Computed values

Within r2SCAN, Zn8As5P [F-43m] is found to have an ε$_{2}$^inter(3 eV) of 13 and an ε$_{2}$^inter(5 eV) of 10.

Within r2SCAN+U, Fr$_{2}$PuO$_{4}$ [I4/mmm] is found to have an electric field gradient (EFG) V$_{zz}$ at francium nuclei of 4.75 ×10²¹ V/m² and a η$_{Q}$(Fr) of 0.01.